Computed values

(100) Ti6MoCu surface [I4/mmm], film thickness 10.7 Å
functional: SOGGA
calculated Eg: 0.0 eV

1T-PdSe2 [P-3m1]
functional: HSE06
calculated Eg: 0.0 eV
measured: PdSe2 (Pbca): band gap 0.4 eV (thermal gap)

CaLaS2, (110) film, around 12 Å thick, {100} surface in the parent cubic setting
functional: r²SCAN
calculated Eg: 0.0 eV

VMo4Ir5 [P4/mmm], (110) surface, 5.8 Å film
functional: HSE06
calculated Eg: 0.0 eV

Cs3NaS2 [P-4m2]
functional: DD-r2SCANH
calculated Eg: 3.5 eV

(010) Li2BrI surface [Cm], film thickness 10.8 Å
functional: GGA-PBEsol
calculated Eg: 4.5 eV

NbVS5 [P21/m]
functional: HSE12s+SOC
calculated Eg: 0.0 eV

Sc3Al2As3Se3 [Pmm2]
functional: HSE06
calculated Eg: 2.1 eV